{"compound": "rhombohedral PbSrNa2Cl6", "space_group": "R3, #146", "method": "DD-r²SCANH", "calculated smallest direct gap [eV]": 6.988}
{"compound": "NaErSe2", "space_group": "R-3m", "method": "PBEsol", "electronic density of states near the Fermi level (within about 0.2 eV) [states/eV per atom]": 1.511, "average Fermi velocity [10⁵ m/s]": 0.441, "spin polarisation in the vicinity of the Fermi level [%]": -90.60, "largest local spin magnetic moment μ_spin [μB]": 2.730}